With DFT-r2SCAN, we obtain for V_O in amorphous In-Ga-Zn-O (In:Ga:Zn = 1:3:6 at. ratio) (EF at the CBM, referenced to ½O₂) (remark: a learned potential made the glass; not checked against measurements) a standard deviation of the formation energy over sites, charge state +2 of 0.61 eV.